Computed values

Calculations on orthorhombic CoCuLuAsP [C222₁] with SOGGA (remark: doubtful: it includes the strain energy of another functional's geometry) yield an energy of mixing ΔE_mix (reference states: LuCuCoP₂ and LuCuCoAs₂, both in space group I4̄m2) of 8.231 meV atom⁻¹.